First-principles data

NF3(ads) on a-InGaZnO4, OH site density 6.9 /nm², molecular adsorption, coverage 0.86 nm⁻² by r2SCAN+rVV10 (remark: not checked against measurements; one small patch, and a learned potential made the glass; the surface is metastable, as it has a lower form; at best metastable, as a reacted form is lower in r2SCAN+rVV10) -> Ead (negative values indicate attraction to the surface) -0.38 eV
adsorbed HCOOH on the hydroxylated (-111) surface of monoclinic HfO2, with 2.3 terminal and 2.3 bridging OH groups per nm², molecular adsorption, coverage 0.76 nm⁻² by rev-vdW-DF2//r2SCAN+rVV10 (remark: not checked against measurements; at best metastable, as a reacted form is lower in r2SCAN+rVV10) -> Ead (negative values indicate attraction to the surface) -1.26 eV
AsH3 on Si(100)-(2×1) where every dimer carries one NH2 on one atom and one H on the other, the NH2 always on the same side of the row, molecular adsorption, coverage 0.85 nm⁻² by RPBE-D3//r2SCAN+rVV10 (remark: not checked against measurements) -> Ead (negative values indicate attraction to the surface) -0.20 eV
AlCl on Rh(211) by r2SCAN+rVV10//rev-vdW-DF2 (remark: the same calculation in rev-vdW-DF2 missed its lab check; the slab's lower magnetic state isn't used) -> adsorption energy, with more negative values meaning stronger binding -4.69 eV, formation energy relative to Al(s), HCl(g) and H2(g) -3.93 eV
HNMe2 adsorbed on fluorinated rutile SnO2(110), with 4.7 terminal F and 4.7 bridging F per nm², molecular adsorption, coverage 0.78 nm⁻² by rev-vdW-DF2//r2SCAN+rVV10 (remark: not checked against measurements; the gap nearly closes, so it's sensitive to the cell and method; depends on the slab's thickness) -> Ead (negative values indicate attraction to the surface) -1.28 eV
Al(CH3)3 on the Al/Ni-terminated (110) surface of NiAl at an initial CH3 coverage of 7.5 nm⁻², simulation cell of 0.94 nm² in the surface plane by rev-vdW-DF2 (remark: this method missed its lab check on clean surfaces) -> adsorption energy, with more negative values meaning stronger binding -0.59 eV
SiClF3 on the Si-terminated (111) surface of CoSi2 by RPBE//rev-vdW-DF2 (remark: the same calculation in rev-vdW-DF2 missed its lab check) -> adsorption energy, with more negative values meaning stronger binding 0.12 eV, formation energy ΔEf with respect to gaseous HF, SiH4, HCl and H2 -4.04 eV
Hf(MeCp)2Me(OMe) adsorbed on dried amorphous SiO2, with strained, exposed Si and 1.4 free OH per nm², molecular adsorption, coverage 0.69 nm⁻² by rev-vdW-DF2//r2SCAN+rVV10 (remark: the same calculation in r2SCAN+rVV10 missed its lab check; one small patch, and a learned potential made the glass; the surface is metastable, as it has a lower form) -> Ead (negative values indicate attraction to the surface) -1.83 eV
AlH2(acac) adsorbed on the Cu(111) surface, acac: acetylacetonate by RPBE//rev-vdW-DF2 (remark: the same calculation in rev-vdW-DF2 missed its lab check; some starts fell apart, so it may be short-lived) -> adsorption energy, with more negative values meaning stronger binding -0.25 eV, formation energy referenced to solid Al and gas-phase CH4, H2O and H2 4.93 eV
H2 on Ni(111) by r2SCAN+rVV10//rev-vdW-DF2 (remark: the same calculation in rev-vdW-DF2 missed its lab check) -> adsorption energy, with more negative values meaning stronger binding -0.35 eV
SiMe3Cl adsorbed on amorphous Si3N4 with 4.3 NH2 and 4.3 NH per nm², molecular adsorption, coverage 0.86 nm⁻² by RPA@PBEsol//r2SCAN+rVV10 (remark: not checked against measurements; one small patch, and a learned potential made the glass; the surface is metastable, as it has a lower form) -> Ead (negative values indicate attraction to the surface) -0.39 eV
cyclo[CH2CH2CH2CHCH] adsorbed on Si-terminated TaSi2(10-12) by optB88-vdW//rev-vdW-DF2 (remark: the same calculation in rev-vdW-DF2 missed its lab check) -> adsorption energy, with more negative values meaning stronger binding -1.02 eV, formation energy (reference species: CH4(g), H2(g)) 3.78 eV